crystal; symmetry; case; theory; remark; Si-29 contact hyperfine constant [MHz]; axial spin-dipolar term b of the ²⁹Si A-tensor (A∥ = a_iso + 2b) [MHz]
4H-SiC; P63mc; Al on Si's site next to vanadium (V, which isn't a vacancy) on Si's site, 4H polytype, charge -1, spin 1/2, on the hexagonal site of Si and the quasi-cubic site of Si, about Cs symmetry, nucleus: Si with 4 C at 1.86 to 1.89 Å, 3.1 Å from the atom with the most spin, mean of 4 alike; r²SCAN on HSE06 geometries; the isotropic part lacks core polarization; -32.7; -1.63